BaSr2In2 in P4/mbm by r2SCAN meta-GGA -> perceptual lightness L* 84, a* -2, CIELAB yellow-blue coordinate b* 13, C*ab 13
AlBa₂Ge in Amm2 by r2SCAN meta-GGA -> perceptual lightness L* 70, a* 1, CIELAB yellow-blue coordinate b* -4, C*ab 4
MAX-phase GaSc₂C by r2SCAN meta-GGA -> perceptual lightness L* 76, a* 0.00, CIELAB yellow-blue coordinate b* 10, C*ab 10
PtZrMg₂ in Cmcm by r2SCAN meta-GGA -> perceptual lightness L* 75, a* 3, CIELAB yellow-blue coordinate b* 0.00, C*ab 3
Bi₂La₃Se in P3̄m1 by r2SCAN+rVV10 -> perceptual lightness L* 66, a* 0.00, CIELAB yellow-blue coordinate b* 0.00, C*ab 0.00
CaZrPt2As2 in P63/mmc by r2SCAN meta-GGA -> perceptual lightness L* 65, a* 2, CIELAB yellow-blue coordinate b* -8, C*ab 8
InAgLaSr in F4̄3m by r2SCAN meta-GGA -> perceptual lightness L* 83, a* -9, CIELAB yellow-blue coordinate b* 11, C*ab 14
Ga₂VTa₂ in P4/mbm by r2SCAN meta-GGA -> perceptual lightness L* 76, a* 0.00, CIELAB yellow-blue coordinate b* 1, C*ab 1